{"formula": "Na₄W₁₁Si₁₈", "sg": "P4/nmm", "xc": "r²SCAN+rVV10", "heat of formation [eV atom⁻¹]": -0.21}
{"formula": "Ag2MgSiTe4", "sg": "I-4", "xc": "r²SCAN+rVV10", "heat of formation [eV atom⁻¹]": -0.31}
{"formula": "Ti₂IrGa₂", "sg": "I4/mmm", "xc": "r2SCAN meta-GGA", "heat of formation [eV atom⁻¹]": -0.50}
{"formula": "Y₄GaTe₃", "sg": "I4̄3m", "xc": "r2SCAN meta-GGA", "heat of formation [eV atom⁻¹]": -1.41}